We ran r2SCAN+rVV10, against HSE06's band edges on interstitial H in NaCuSnTe2 (Pnma) and found that its defect donor level below the conduction band edge is 0.98 eV, its defect acceptor level above the valence band edge is 0.43 eV, its ionisation energy of the defect's deepest level with respect to the closer band edge is 0.43 eV and its H⁺ interstitial formation energy at the valence band edge is 1.29 eV.
We ran r2SCAN+U on TaInMn2O6 (No. 146) and found that its largest site-resolved magnetic moment is 4.21 Bohr magnetons, its magnetisation μ0M is 0.00 T and its energetic preference for ferromagnetism over the lowest-lying alternative ordering is -21 meV per magnetic atom.
When Ca3C3Se (No. 187) is calculated with DFT-r2SCAN, the E_form is -0.77 eV per atom.
When PtNa2As2 (No. 63) is calculated with r2SCAN+rVV10, the E_form is -0.38 eV per atom.
We ran DFT-HSE06 on Li6TeS2 (Immm) and found that its computed E_gap is 3.23 eV.
When Cs2HgO2 (I4/mmm) is calculated with r2SCAN+rVV10, the mass density is 6.04 g/cm³, the energy above the lowest-energy combination of other phases is -221 meV/atom and the cohesion energy is 2.80 eV per atom.
We ran DFT-r2SCAN on LiZr2N3 (C2/m) and found that its E_form is -1.66 eV per atom.
When ordered Mg0.25Zn2.75Ni2Ge (No. 1) is calculated with r2SCAN+rVV10, the volume per atom is 13.0 A^3/atom.